{"compound": "baddeleyite-type HfO2", "system": "Ba–F defect pair (Ba_Hf–F_O), charge -3, on the O site with 3 Hf at 2.04 to 2.14 Å, atom: Ba with 8 O at 2.37 to 3.33 Å and 1 F at 2.51 Å, part of the defect", "method": "HSE06 ΔSCF on r²SCAN geometries", "remark": "such values missed their lab check, which had only other elements", "core-level Ba 3d binding-energy shift (relative to Ba on Hf's site at charge -2) [eV]": 0.06}